{"compound": "tetragonal ZnSnS2", "space_group": "P4/mmm", "method": "PBE", "remark": "doubtful", "density of states within about 0.2 eV of the Fermi energy [states/eV per atom]": 0.246}